First-principles data

[DFT-LDA] rhombohedral N2 Si1 Zn1 (space group R3m), (11-20) face, thickness t = 4.6 Å: ionization potential (IP) = 5.7 eV
[HSE06@PBE] zincblende CdSe, (110) face, thickness t = 4.4 Å: ionization potential (IP) = 6.3 eV; vs experiment: CdSe (wurtzite, P63mc): ionisation energy 6.62 eV ((110) face, photothreshold)